Compound & Symmetry & Case & Method & Remark & Result \\
\hline
tetragonal TaZr4C4(100) surface & I4/m, tetragonal & d_slab = 7.3 Å & DFT-r2SCAN & - & mean nearest-neighbour (NN) spacing 2.162 angstrom; slab thickness d between the centres of the outermost atoms 6.516 angstrom; shortest interatomic distance d_min 2.029 angstrom \\
Si8C7Ge & Amm2 & N substituting for C (site 1 of 4), 1 in 14 & DFT-PBEsol & - & substitution energy -0.77 eV \\
Al8C3N4 & R-3m & Sb substituting for Al (next to 3 C), 1 in 24 & DFT-r2SCAN & - & substitution energy 4.24 eV \\
GaAl2P3 & Cmc21 & (010) surface, 10.0 Å film & SCAN & doubtful: it includes the strain energy of another functional's geometry & specific surface energy 0.92 J/m2 \\
Li2NiO6I & R3 & neutral Li vacancy (6-fold site), 40-atom cell, from the pure elements & DFT-PBEsol & - & formation energy E_f 4.34 eV \\
LiFeSi2O6 & C2/c & (110) surface, 12.6 Å film & DFT-PBEsol & not the ground state & specific surface energy 0.58 J/m2 \\
Ni3AsS & - & film, in (010) orientation,, around 13 Å in thickness, indices relative to the ordered structure's axes, outermost S exchanged for Se & DFT-PBEsol & - & WF 4.64 eV \\
orthorhombic Sc4CSe3 & Cmmm, orthorhombic & neutral interstitial Se, periodic cell with 32 atoms & rev-vdW-DF2 & - & near-Fermi-level density of states (DOS, window half-width ≈ 0.4 eV) 0.354 states/eV per atom \\
IrAg2CuAl4 & P3m1 & Au substituting for Ir, 1 in 4 & rev-vdW-DF2 & doubtful: it includes the strain energy of another functional's geometry & substitution energy 0.87 eV \\
Li2ZnSiS2Te2 & C2 & - & DFT-PBEsol & - & v_t (polycrystal) 2.072 km/s; θ_D from elastic constants 243.4 K \\
rhombohedral Ni2Fe2Mn & R-3m, rhombohedral & substitutional Cu impurity at the Fe site, 1 out of 14 & r2SCAN+rVV10 & - & near-Fermi-level density of states (DOS, window half-width ≈ 0.4 eV) 0.714 states/eV per atom; spin polarization P close to the Fermi level -57.60 %; cell spin magnetic moment 73.72 μB; largest atomic spin magnetic moment 3.668 μB \\
In6GaP5As2 & Cm & neutral As-on-P antisite (site 4 of 5), 42-atom cell & HISS & - & theoretical maximum gap around the Fermi energy 1.000 eV; theoretical highest occupied to lowest unoccupied eigenvalue gap 1.000 eV \\
tetragonal ZnRuSrP & P4/nmm, tetragonal & neutral Sr vacancy, periodic cell with 32 atoms & DFT-r2SCAN & - & near-Fermi-level density of states (DOS, window half-width ≈ 0.4 eV) 0.435 states/eV per atom \\
hexagonal ordered Ti5Ge1.5Si1.5 & P-62m, hexagonal & substitutional Ga impurity at the Si site, 1 out of 6 & DFT-PBEsol & - & substitution energy 0.90 eV \\
monoclinic Al5InN3As3 & Cm, monoclinic & substitutional Se impurity at the As site (site 2 of 3), 1 out of 9 & DFT-PBEsol & - & substitution energy -0.64 eV \\
orthorhombic ordered Mg0.5Hg0.5S & Pna21, orthorhombic & - & SevenNet-0 (machine-learned potential) & - & volume 25.1 Å³ per atom \\
rhombohedral AlV3Nb2 & R-3m, rhombohedral & substitutional Mo impurity at the vanadium site, 1 out of 12 & DFT (LDA) & - & near-Fermi-level density of states (DOS, window half-width ≈ 0.4 eV) 1.047 states/eV per atom \\
trigonal Ga2Mo3TiC2 & P3m1, trigonal & neutral Ga vacancy (next to 6 Ga and 6 Mo), 32-atom supercell, referenced to the pure elements & mBEEF & doubtful: it includes the strain energy of another functional's geometry & formation energy E_f 2.13 eV \\
Mg4PdAl & I422 & (100) surface, 13.4 Å film & r2SCAN+rVV10 & doubtful: it includes the strain energy of another functional's geometry & specific surface energy 1.09 J/m2 \\
Y2GeCl2 & - & substitutional Br impurity at the Cl site in a sheet, 1 out of 14 & rev-vdW-DF2 & - & theoretical highest occupied to lowest unoccupied eigenvalue gap 0.158 eV \\
Nb5Pd2 & I4/mmm & (100) surface, 8.2 Å film & r2SCAN+SOC & - & near-Fermi-level density of states (DOS, window half-width ≈ 0.2 eV) 1.007 states/eV per atom \\
monoclinic Ni3Fe7 & C2/m, monoclinic & - & DFT-HSE06 & - & near-Fermi-level density of states (DOS, window half-width ≈ 0.2 eV) 0.396 states/eV per atom; spin polarization P close to the Fermi level -44.25 %; largest atomic spin magnetic moment 3.114 μB \\
rhombohedral PdCoFe6 & R-3m, rhombohedral & substitutional Mn impurity at the Fe site (next to 1 Co, 10 Fe and 3 Pd), 1 out of 24 & DFT-r2SCAN & - & near-Fermi-level density of states (DOS, window half-width ≈ 0.4 eV) 0.496 states/eV per atom; spin polarization P close to the Fermi level -46.68 %; cell spin magnetic moment 76.61 μB; largest atomic spin magnetic moment 3.647 μB \\
cubic AuTi3H3 & Pm-3n, cubic & - & MS0 & - & near-Fermi-level density of states (DOS, window half-width ≈ 0.4 eV) 0.409 states/eV per atom \\
cubic GaZnIr2 & Fm-3m, cubic & substitutional Sn impurity at the Ga site, 1 out of 8 & DFT-r2SCAN & - & substitution energy 0.80 eV \\
monoclinic cesium tetrafluoroantimonate(100) surface & C2, monoclinic & d_slab = 11.3 Å & DFT (LDA) & - & VBM depth below vacuum 6.85 eV \\
tetragonal Zn4SSePoTe & I-4, tetragonal & - & DFT-r2SCAN & - & directional harmonic mean hole mass ⟨1/m_h*⟩⁻¹ 0.211 mₑ; energy of mixing ΔE_mix (reference states: Zn4SSeTe2 and Zn4SSePo2, both in space group I-42m) 1.131 meV per atom \\
WTiO4 & P21 & (001) surface, 5.1 Å film & HISS+SOC & - & electron affinity χ 5.74 eV \\
InNaGe2O6 pyroxene & - & substitutional S impurity at the O site (2-fold site), 1 out of 24 & DFT-r2SCAN & - & substitution energy 2.93 eV \\
rhombohedral Rh3Ca2P & R-3m, rhombohedral & substitutional Pd impurity at the Rh site, 1 out of 12 & HSE03 & - & near-Fermi-level density of states (DOS, window half-width ≈ 0.4 eV) 0.371 states/eV per atom \\
rhombohedral SnPd2Ti2(10-11) surface & R-3m, rhombohedral & d_slab = 3.7 Å & DFT-HSE06 & - & magnetization M 0.46 μB/atom \\
Pt3Cu4 & R3 & - & DFT-r2SCAN & doubtful: it includes the strain energy of another functional's geometry & ΔH_f -0.12 eV per atom \\